DFT results

Co2Fe3GeMn6 (Cmmm)
functional: DFT-r2SCAN
remark: doubtful: it includes the strain energy of another functional's geometry
energy of mixing from Mn6Co5Ge and Mn6Fe5Ge in the Cmmm structure: -4.450 meV/atom